With HSE06, we obtain for one F atom replacing one O atom in amorphous In-Ga oxide (In:Ga atomic ratio 1:1) (first shell of the O site before the defect is introduced: Ga at 1.83 Å, In at 2.11 and 2.16 Å) (remark: a learned potential made the glass; not checked against measurements; one site in one model) a reaction energy of filling the O vacancy (negative if favourable) (from ½F2, charge 0 when empty and +1 when filled, Fermi level at the conduction band minimum) of -4.44 eV and a reaction energy of filling the O vacancy (negative if favourable) (from ½F2, charge +2 when empty and +1 when filled, Fermi level at the conduction band minimum) of -5.24 eV.

With LDA on r2SCAN+rVV10 geometries, we obtain for a shorted capacitor of tetragonal (P4mm) BaTiO3 (001) between SrO-ended SrRuO3(001) electrodes (17 cation planes thick, ending in TiO2, cubic perovskite SrRuO3 strained to fit the film, abrupt single-domain model, with Al in place of all the outermost cations at its top interface, polarized toward the top interface) (remark: not checked against measurements; sensitive to spin) an out-of-plane electric field in the film (negative if it opposes the polarization) of -0.1 MV/cm.

Calculations on cyclo[C(CH$_2$CH$_3$)CCHCHCH]* → cyclo[C(CHCH$_3$)CCHCHCH]* + H* on Ru(10$\bar{1}$5) with rev-vdW-DF2 yield a C-H distance in the transition state (breaking bond) of 1.55 Å, a magnitude of the transition state's imaginary frequency (rigid slab) of 869 cm-1, a net Bader charge on the adsorbate in the transition state of -0.80 e and a zero-point correction to the forward barrier of -0.14 eV.

With harmonic transition-state theory on r2SCAN+rVV10//rev-vdW-DF2, we obtain for the bond-breaking step RhCl(CO)$_2$* → Rh(CO)$_2$* + Cl* on chlorine-precovered rhodium (111), 6.0 Cl nm⁻² (slab area 1.01 × 10⁻¹⁴ cm² per cell) (remark: the same calculation in rev-vdW-DF2 missed its lab check on clean surfaces' barriers; an adsorbed state may be short-lived; no saddle, and the path may rise further; the slab's lower magnetic state isn't used; may be too fast, as any rise to the separated fragments isn't counted) a log10 of the forward rate constant in s⁻¹ (200 °C) of -12.6, a log10 of the forward rate constant in s⁻¹ (300 °C) of -8.2 and a log10 of the forward rate constant in s⁻¹ (400 °C) of -5.1.

With LAK on r2SCAN geometries, we obtain for an O atom (bonded to 3 In and 1 Zn at 1.94 to 2.27 Å) in amorphous InGaZnO4 of low density (5.53 g/cm³) (defect-free, quenched sample 8) (remark: such values missed their lab check; a learned potential made the glass) a quadrupole coupling C_Q of ¹⁷O of 2.97 MHz.

Calculations on In-site-doped InP (F-43m) with 3.1×10²⁰ Mg atoms per cm³ (1.56% of that sublattice) (periodic impurity array (q = 0), undoped r2SCAN+rVV10 latt. params., w/o SOC) with r²SCAN (remark: not checked against measurements) yield a dopant scattering potential for holes (rms matrix element times cell volume, between states 0.46 Å⁻¹ apart and 0.16 eV from the band edge) of 22 eV Å³.

With LDA on r2SCAN+rVV10 geometries, we obtain for a 180° domain wall of (010) orientation in ZrO$_2$ in its polar orthorhombic Pca2_1 structure (tetragonal mode keeps its sign, polar-layer registry shifted by half a unit cell, lattice strain of +1.5% in a and 0% in b, normal to the polar direction) (remark: not checked against measurements) a wall energy of 305.2 mJ/m² and a barrier for the whole wall to move one step (with oxygen staying in its cation tetrahedron) of 78.6 mJ/m².

Calculations on the recoil ejection of H from the surface of β-Si3N4(0001) with 6.0 Cl and 6.0 NH per nm² (1.50 nm² slab at 0 K, H launched along the outward normal from 1.01 Å below the top atom, 1 bond to substrate N) with PBEsol on r2SCAN geometries (remark: not checked against measurements) yield a frozen-atom removal energy (to take neutral H far away with every atom frozen) of 5.11 eV.

Calculations on the reaction BuSH → SBu* + H* (by S-H scission; BuSH = butanethiol) on hydroxylated wurtzite ZnO(0001), with 5.6 bridging OH per nm² (1.08 nm² cell, gas at 10 Pa) with transition-state theory on r2SCAN+rVV10 (remark: this method missed its lab check on sticking probabilities; includes a rearrangement of the surface; no saddle was found; other bonds change too; the polar slab has an unscreened field; the product can fall back, so it assumes a further step that takes 1 s) yield a log10 of the net rate per site in s⁻¹, ignoring competing reactions (150 °C) of 4.4, a log10 of the net rate per site in s⁻¹, ignoring competing reactions (250 °C) of 4.2, a log10 of the net rate per site in s⁻¹, ignoring competing reactions (350 °C) of 1.6 and a log10 of the net rate per site in s⁻¹, ignoring competing reactions (450 °C) of -0.6.

Calculations on the band of the Si-O stretch of O bonded to Hf and Si (mixed with the motion of the slab's own bonds; one mode per cell) at the reacting site before the step O-H* + O-HfCl3* → (O)2HfCl2* + HCl (earlier: HfCl4 binds at O-H and loses Cl as HCl) on amorphous SiO$_2$ with 4.1 OH/nm² (computational cell 1.5 nm² in area) with PBEsol (remark: one small patch, and a learned potential made the glass) yield a mean length of the stretching bonds of 1.599 Å.

Calculations on CN adsorbed on Mo(110) with rev-vdW-DF2 yield a net Bader charge on the adsorbate of -1.36 e, a work function change on adsorption (one adsorbate per 1.12 nm²) of 0.07 eV and a highest harmonic wavenumber of the adsorbate of 1318 cm-1.

Calculations on Ir incorporated on the C sublattice ($\mathrm{Ir_{C}}$) in 3C-SiC (defect charge +1, concentration 1e20 cm⁻³, carrier-phonon scattering not included) with PBEsol (partly with r2SCAN force constants) + T-matrix and Boltzmann transport (remark: the same calculation in r2SCAN missed its lab check on dopants that give free carriers; from a small supercell, whose images affect the defect strongly) yield a lattice thermal conductivity at 300 K (with only the defect's mass change) of 154 W/(m K).

Calculations on the gas-phase reaction HCl + cyclo[OSiH2OSiH2] → HOSiH2OSiH2Cl (second reactant: a molecular model of a siloxane ring of two Si; surface modeled: silica) with CCSD(T)//ωB97X-D3(BJ) (remark: not checked against measurements) yield a reaction enthalpy at 298 K of -118.2 kJ/mol.

Calculations on (111)-oriented polar orthorhombic Hf$_{0.5}$Zr$_{0.5}$O$_2$ (space group Pca2_1) between short-circuited (0001)-oriented ruthenium electrodes (6 cation planes thick, ordered alloy, hcp Ru strained to fit the film, abrupt single-domain model, polarization counted from cubic fluorite, with 1/2 N added for each outermost cation at its top interface, polarized toward the top interface, at the interface that the polarization points away from) with r2SCAN+rVV10 (remark: not checked against measurements) yield a distance from the film's outermost cations to the electrode's first plane of 2.89 Å, a buckling of the electrode's first plane of 0.15 Å, a Bader charge of the nearer half of the electrode of 1.41 e/nm², a mean Bader charge of the film's outermost O of -1.24 e and a greatest height of the film's O beyond its outermost cations of 0.98 Å.

Calculations on a vacancy of Ge in α-quartz GeO2 in P3121 (charge -1, spin 1/2, about C1 symmetry, nucleus: O with 2 Ge at 1.74 to 1.75 Å, 2.87 Å from the atom with the most spin) with r2SCAN on HSE06 geometries (remark: this charge is never the stable one; in a test radical the isotropic part was over 25% off the all-electron value) yield an isotropic ¹⁷O hyperfine coupling a of -13.3 MHz and an axial ¹⁷O hyperfine coupling b (A∥ = a + 2b) of -3.84 MHz.

With transition-state theory with Eckart tunneling on PBE0-D3(BJ)//ωB97X-D3(BJ), we obtain for the bimolecular gas-phase exchange Ta(CH$_3$)$_3$Cl$_2$ + AlH$_3$ → TaH(CH$_3$)$_2$Cl$_2$ + AlH$_2$(CH$_3$) (remark: not checked against measurements; one step's saddle wasn't found in DFT; overstated, as the saddle lies below the reactants) a log10 of the rate constant in cm³ molecule⁻¹ s⁻¹ (100 °C, high-pressure limit) of -9.4, a log10 of the rate constant in cm³ molecule⁻¹ s⁻¹ (200 °C, high-pressure limit) of -9.4, a log10 of the rate constant in cm³ molecule⁻¹ s⁻¹ (300 °C, high-pressure limit) of -9.7 and a log10 of the rate constant in cm³ molecule⁻¹ s⁻¹ (400 °C, high-pressure limit) of -10.1.

Calculations on Al(CH$_3$)$_2$ on the γ-TiAl(110) surface terminated by Al with RPBE//rev-vdW-DF2 (remark: the same calculation in rev-vdW-DF2 missed its lab check; some starts fell apart, so it may be short-lived) yield a formation energy (against Al(s), CH4(g) and H2(g)) of 1.12 eV.

Calculations on interstitial H in amorphous In-Ga-Zn oxide (In:Ga:Zn = 3:2:1) (174-atom sample no. 5, Fermi level at the conduction band minimum, against ½H2) with HSE06 (relaxed in HSE06) (remark: a learned potential made the glass; the activation energy is too high, to judge by measurements) yield a lowest formation energy plus long-range migration barrier (charge +1) of 0.17 eV.

Calculations on Si-doped monoclinic Hf$_{0.5}$Zr$_{0.5}$O$_2$ (P21/c) with 18.8% of cation sites substituted (0 GPa, Hf$_{13}$Zr$_{13}$Si$_6$O$_{64}$ quasirandom supercell, single configuration) with r2SCAN+rVV10 (remark: not checked against measurements; the monoclinic phase is strongly distorted) yield a mean optical permittivity of 4.47.

Calculations on Ba2Cd3Bi4 in Cmce (r2SCAN structure, axes a < c < b) with LAK (remark: without dispersion, so weakly bound layers or chains may lie too far apart) yield a ballistic conductance per area (across the (001) plane) of 0.133 ×10¹⁵ S/m², a ballistic conductance per area (across the (100) plane) of 0.290 ×10¹⁵ S/m², a ballistic conductance per area (across the (010) plane) of 0.0879 ×10¹⁵ S/m², a ballistic conductance per area (across the (110) plane) of 0.273 ×10¹⁵ S/m², a ballistic conductance per area (across the (101) plane) of 0.255 ×10¹⁵ S/m² and a ballistic conductance per area (across the (011) plane) of 0.127 ×10¹⁵ S/m².

Calculations on an ordered monolayer of the amine C18H39N (R-NH2 → RNH2*, R = octadecyl) on clean TiO$_2$ anatase (101) (3.45 molecules/nm², 2 per cell) with optB88-vdW on rev-vdW-DF2 geometries (remark: this kind of calculation missed its lab check; such changes were mostly too negative) yield a change in work function on coating (the step in the vacuum level, with no band bending) of -2.19 eV.

Calculations on Al2 Mg1 Si2 in P$\bar{3}$m1, #164 (r2SCAN-optimized geometry) with r2SCAN + Boltzmann transport with a constant mean free path (remark: this method missed its lab check; the bands' parts of the mean Hall coefficient nearly cancel, so unequal scattering could change even its sign) yield an apparent carrier density from the size of the mean Hall coefficient at 295 K of 0.457 ×10²² cm⁻³ and a Hall mobility at 295 K per nm of mean free path of 2.02 cm²/(V s).

Calculations on the TS for F penetration into the Al/Co-terminated CoAl(110) surface (1.5 × 10¹⁴ F atoms/cm², between the preferred adsorption site and the preferred site up to 2.15 Å below the surface) with rev-vdW-DF2 yield a largest displacement of a host atom of 0.70 Å and a strain energy of the host lattice of 1.65 eV.

With optB88-vdW//r2SCAN+rVV10, we obtain for the reaction HfI4 → HfI3* + I* on bare copper(111) (0.88 nm² of surface per supercell) (remark: r2SCAN+rVV10 missed its lab check on barriers) an activation barrier (from the adsorbed state) of 0.14 eV and a transition-state energy (relative to the separated reactants) of -1.96 eV.